DFT results

Calculations on Ta2Ni5Pd in P4/mmm (element: Pd) with r²SCAN yield an E_surf for the lowest-energy termination of the most easily formed face of 2.11 J/m2, a work function of the most stable termination of the lowest-energy surface of 4.92 eV and a plan-view Pd share of the lowest-surface-energy plane of 81 %.